## Sc<sub>2</sub>Nb<sub>3</sub>Ge<sub>4</sub> [Pnma, #62], (0 0 1) slab, terminated by Nb over 2 Ge
DFT-r2SCAN results
γ<sub>surf</sub>: 1.95 J m⁻²

## BiInO<sub>3</sub> [Pnma, #62], (0 1 0) slab, terminated by half a layer of BiO over O
DFT-r2SCAN results
γ<sub>surf</sub>: 0.89 J m⁻²

## MgB<sub>4</sub> [Pnma, #62], (0 0 1) slab, terminated by 2 B over MgB<sub>2</sub>
DFT-r2SCAN results
γ<sub>surf</sub>: 2.46 J m⁻²

## YCu<sub>2</sub>Ge<sub>2</sub> [I4/mmm, #139], (1 0 3) slab, terminated by Cu over Ge
DFT-r2SCAN results
γ<sub>surf</sub>: 1.05 J m⁻²

## Rh<sub>3</sub>Ga<sub>5</sub> [P-1, #2], (0 0 1) slab, terminated by Ga over Rh
DFT-r2SCAN results
γ<sub>surf</sub>: 1.56 J m⁻²

## Ba<sub>2</sub>WO<sub>3</sub>F<sub>4</sub> [Cc, #9], (0 1 0) slab, terminated by BaO over F
DFT-r2SCAN results
γ<sub>surf</sub>: 0.49 J m⁻²

## MnNiAs [P-62m, #189], (10-10) slab, terminated by Mn over As
DFT-r2SCAN results
γ<sub>surf</sub>: 1.23 J m⁻²

## SrTi(BO<sub>3</sub>)<sub>2</sub> [R-3, #148], (0001) slab, terminated by half a layer of Sr over BO<sub>3</sub>
DFT-r2SCAN results
γ<sub>surf</sub>: 0.92 J m⁻²